{"compound": "beryllium-doped InAs (F-43m) with a dopant concentration of 5.6×10²⁰ atoms/cm³ (3.12% of the indium replaced)", "system": "periodic array of neutral dopants, at the undoped r2SCAN+rVV10 lattice, no spin-orbit coupling", "method": "DFT-r2SCAN", "remark": "not checked against measurements", "Fermi level below the valence band edge (undoped host with as many holes in jellium) [eV]": 0.181}
{"compound": "Cu3Au-type VIr3", "system": "r2SCAN structure", "method": "LAK + Boltzmann transport with a constant mean free path", "remark": "not checked against measurements", "transverse orbital magnetoresistance Δρ/ρ (averaged over three axes, with field times mean free path at 100 T nm) [%]": 0.57, "transverse orbital magnetoresistance Δρ/ρ (averaged over three axes, with field times mean free path at 1000 T nm) [%]": 26, "longitudinal orbital magnetoresistance Δρ/ρ (averaged over three axes, with field times mean free path at 100 T nm) [%]": 0.089, "longitudinal orbital magnetoresistance Δρ/ρ (averaged over three axes, with field times mean free path at 1000 T nm) [%]": 2.4}
{"compound": "freestanding (100)-oriented Hf0.5Zr0.5O2 thin film 6 cation layers thick, cut from the ferroelectric orthorhombic Pca2_1 phase", "system": "polar axis c, Hf and Zr in alternate planes, 1×2 cell, bare, doped with 1 Si for Hf per 51 Å² cell, dopants in the outermost cation layer at the face with the lower vacuum level before doping", "method": "LDA on r2SCAN+rVV10 geometries", "remark": "the same calculation in r2SCAN+rVV10 missed its lab check; the doped film is only metastable; includes the doped film's leaving its phase with the dopants in the middle", "segregation energy from the film's middle (negative if favorable) [eV per Si]": -0.220}
{"compound": "amorphous In-Ga-Zn-O (In:Ga:Zn = 1:2:1)", "system": "O atom (bonded to 2 In, 1 Ga and 1 Zn; 2.60 Å from the defect) at an O vacancy (charge 0; the missing O was bonded to 3 In and 1 Ga; nearest metals In at 1.3 Å, Ga at 2.0 Å, In at 2.4 Å, In at 2.5 Å and Zn at 3.1 Å)", "method": "DFT-r2SCAN", "remark": "such values missed their lab check; a learned potential made the glass", "quadrupole coupling C_Q of ¹⁷O [MHz]": 1.30, "field-gradient asymmetry η": 0.80}
{"compound": "dissociation step CNH(ad) → NH(ad) + C(ad) on β-Mo2N(001) with mixed Mo/N termination", "method": "harmonic transition-state theory on RPBE//rev-vdW-DF2", "remark": "the saddle has no imaginary mode on a rigid slab", "log10 of the backward rate constant in s⁻¹ (300 °C, per site at unit coverages)": -8.4}
{"compound": "wurtzite AlN doped with 16.7% In on the cation sites", "system": "(0001) film at +3% biaxial strain, one quasi-random Al40In8N48 cell, uniform polarization reversal through the layered hexagonal structure", "method": "r2SCAN+rVV10", "remark": "this method missed its lab check; real films switch at far lower fields", "intrinsic coercive field from the path's steepest slope (forward) [MV/cm]": 28.5, "intrinsic coercive field from the path's steepest slope (backward) [MV/cm]": 28.4}
{"compound": "gas-phase reaction MoO2Br2 + Si(NH2)(OSiH3)3 → MoO2(NHSi(OSiH3)3)Br + HBr", "system": "second reactant: a molecular model of an amino group on oxide; surface modeled: silicon oxynitride", "method": "PW6B95-D3(BJ)//ωB97X-D3(BJ)", "remark": "not checked against measurements", "reaction enthalpy at 298 K [kJ/mol]": 22.5}
{"compound": "the gas-phase dissociative electron attachment e⁻ + ZnMe(OPh) → ZnMe + OPh⁻", "method": "B2GP-PLYP-D3(BJ)//ωB97X-D3(BJ)", "remark": "not checked against measurements", "thermochemical threshold energy at 0 K [eV]": 0.98}
{"compound": "bare (1-102) surface of α-Al2O3", "system": "etch step HCl(g) → Cl (on 1 Al) + H (on 1 O) (HCl splitting its H-Cl bond, starting over Al and O), 1.22 nm² cell", "method": "RPBE//r2SCAN+rVV10", "remark": "not checked against measurements", "adsorption energy before reaction (negative if bound) [eV]": -0.07, "reaction energy (from the separated reactants to the product) [eV]": -1.46}
{"compound": "tetragonal CuAl2", "space_group": "I4/mcm", "system": "vacancy-mediated migration of Li, on Al's site, paired with a vacancy of Al", "method": "DFT-r2SCAN", "remark": "not checked against measurements; an upper bound; activation energies built on it missed their lab check", "migration barrier (within the (110) plane) [eV]": 1.01, "upper bound on the migration barrier (in all three dimensions) [eV]": 1.43, "top of the highest hop in which the guest moves (above the lowest guest-vacancy pair) [eV]": 0.61}
{"compound": "amorphous In-Ga-Zn-O (In:Ga:Zn = 5:1:3)", "system": "In atom (bonded to 6 O; 2.97 Å from the defect) at an O vacancy holding one H (charge -1; as H on metal; the missing O was bonded to 2 In, 1 Ga and 1 Zn; nearest metals Ga at 2.0 Å, In at 2.2 Å, In at 2.2 Å, Zn at 2.3 Å and In at 3.4 Å)", "method": "LAK on r2SCAN geometries", "remark": "such values missed their lab check, which had only other elements; a learned potential made the glass; it may ionize in a larger cell; metals trap two of the electrons, and in HSE06 such forms are almost never as stable as charge +1", "quadrupole coupling C_Q of ¹¹⁵In [MHz]": 127}
{"compound": "gas-phase DEA reaction CrCl2 + e⁻ → CrCl + Cl⁻", "method": "CCSD(T)//ωB97X-D3(BJ)", "remark": "not checked against measurements", "thermochemical threshold energy at 0 K [eV]": 0.40}